PET-OMat-S (machine-learned potential) predicts that zinc-blende BN (+2% biaxial strain parallel to (111)) has a strain energy of 14.08 meV atom⁻¹ and a mean in-plane stress σ∥ (positive = tensile) of 18.31 GPa.
HSE06 predicts that CdGeO2 (Cm) (remark: doubtful: the cells may differ in a second way, such as a distortion that only some of them made, so their differences needn't come from the stated change) has a theoretical bandgap energy of 2.22 eV.
r²SCAN gives rhombohedral AgLuS2 (R-3m) a theoretical direct band gap of 2.777 eV.
SevenNet-l3i5+D3(BJ) (machine-learned potential) gives Cd3Bi2S2Cl8 (C2/m) a formation energy of -0.99 eV atom⁻¹.